First-principles data

* monoclinic zirconium(IV) oxide, $\mathrm{Fe_{Zr}}$, charge -1, spin 5/2, about C1 symmetry, nucleus: Zr with 7 O at 2.03 to 2.31 Å, 3.83 Å from the atom with the most spin: HSE06 hybrid DFT (remark: hardly checked against measurements for such a metal; the isotropic part lacks core polarization) Zr-91 spin-dipolar hyperfine constant A$_{dip}$ (A∥ = A$_{iso}$ + 2A_dip) -0.42 MHz
* hafnium zirconate [Pc, monoclinic], $\mathrm{Al_{Hf}}$, polar orthorhombic phase, Hf and Zr in alternate (001) planes, charge +1, spin 1, about C1 symmetry, nucleus: Zr with 7 O at 2.04 to 2.29 Å, 3.8 Å from the atom with the most spin: HSE06 hybrid DFT (remark: a lower, rearranged state exists; the isotropic part lacks core polarization) Zr-91 spin-dipolar hyperfine constant A$_{dip}$ (A∥ = A$_{iso}$ + 2A_dip) -0.20 MHz